CdCu4S5 [I-4]
functional: optB86b-vdW
calculated energy gap: 0.00 eV

AuCa2P [Cmcm]
functional: PET-MAD-S 1.6 (machine-learned potential)
E_f: -1.00 eV/atom